Simulation summary

formula  system  method  remark  ΔEel for the reaction [eV]  ΔG_rxn (200 °C, each gas at 1 bar) [eV]  ΔG_rxn (300 °C, each gas at 1 bar) [eV]  ΔG_rxn (400 °C, each gas at 1 bar) [eV]
the reaction Mo(PhEt)2(g) + 22 CH3CH2OH(g) → Mo(s) + 22 CH3CHO(g) + 16 CH4(g)  PhEt: ethylbenzene  RPBE//rev-vdW-DF2  this method missed its lab check, putting depositions too far uphill  -1.79  -15.67  -18.01  -20.34
reaction Ru(cymene)(tmm)(g) + 28/3 HCHO(g) → Ru(s) + 7 C2H2(g) + 28/3 CO(g) + 37/3 H2(g)  cymene: p-cymene, tmm: trimethylenemethane  rev-vdW-DF2  this method missed its lab check, putting depositions too far uphill  21.02  5.90  3.34  0.76